Q: What does r2SCAN give for O at the Σ27 (115)[1-10] symmetric tilt grain boundary in fcc Cu (one solute atom per 1.00 nm²) (remark: not checked against measurements)?
A: The E_seg^FS of an interstitial solute from bulk Cu, solute kept at its as-cleaved position (negative = bound) is -2.02 eV.